Simulation summary

With PBEsol, we obtain for CsKAgSb (P2₁/m) (-2.4% biaxial strain in the (001) plane) a lowest zone-center optical phonon frequency (negative if imaginary) of 42.70 cm-1. With PBEsol, we obtain for ScAl₂N₃ (I4̄m2) a lowest zone-center optical phonon frequency (negative if imaginary) of 207.9 cm-1, an average ε_∞ of 5.564, an orientation-averaged phonon thermal conductivity at 300 K of 89.96 W m-1 K-1, a lattice thermal conductivity κ_⊥ (normal to c) at 300 K of 111.8 W m-1 K-1, a direction-averaged lattice contribution to the thermal conductivity at 300 K with every element isotopically pure of 90.03 W m-1 K-1 and a n_∞ (orientational average) of 2.359. With PET-OMat-S (machine-learned potential), we obtain for B₃PAsSb (Cm) a lowest zone-center optical phonon frequency (negative if imaginary) of 149.4 cm-1, an orientation-averaged phonon thermal conductivity at 300 K of 135.0 W m-1 K-1 and a direction-averaged lattice contribution to the thermal conductivity at 300 K with every element isotopically pure of 151.7 W m-1 K-1. With LDA, we obtain for HfTe2 (P-3m1) (at 1 GPa) a lowest zone-center optical phonon frequency (negative if imaginary) of 107.8 cm-1.